Calculations on Y5Fe2B6 (R-3m) with r²SCAN yield a formation energy from the elements of -0.4 eV atom⁻¹.
Calculations on Hf3Zr3Al2 (R32) with r²SCAN yield a formation energy from the elements of -0.2 eV atom⁻¹.
With r2SCAN+rVV10, we obtain for Ca6Sn2NSe (Fm-3m) a formation energy from the elements of -1.1 eV atom⁻¹.
Calculations on Ti6ZnGe3 (Cmcm) with r²SCAN yield a formation energy from the elements of -0.6 eV atom⁻¹.
Calculations on Zr2IrGe2 (P4/mbm) with r²SCAN yield a formation energy from the elements of -0.9 eV atom⁻¹.
With r²SCAN, we obtain for In (Im-3m) a formation energy from the elements of 0.0 eV atom⁻¹.
Calculations on Ba12Ag6Ga (Im-3) with r²SCAN yield a formation energy from the elements of -0.2 eV atom⁻¹.
With r²SCAN, we obtain for Sr3CaCu2O6 (Cm) a formation energy from the elements of -2.3 eV atom⁻¹.
With r²SCAN, we obtain for Pt4Cu3Al (I4/mmm) a formation energy from the elements of -0.5 eV atom⁻¹.
With r²SCAN, we obtain for LaGa2Al6 (P4/mmm) a formation energy from the elements of -0.2 eV atom⁻¹.
Calculations on K2Tl2Te2S (C2/m) with r2SCAN+rVV10 yield a formation energy from the elements of -0.7 eV atom⁻¹.
Calculations on Sc2CO (C2/c) with r²SCAN yield a formation energy from the elements of -2.1 eV atom⁻¹.
With r²SCAN, we obtain for La2GdAuO6 (P-1) a formation energy from the elements of -2.9 eV atom⁻¹.
With r2SCAN+rVV10, we obtain for LiBa4Pa3S12 (Im-3m) a formation energy from the elements of -2.0 eV atom⁻¹.
With r2SCAN+rVV10, we obtain for TlScSn2Cl8 (P-1) a formation energy from the elements of -1.6 eV atom⁻¹.
Calculations on Zr9C4O2 (P-3c1) with r²SCAN yield a formation energy from the elements of -1.3 eV atom⁻¹.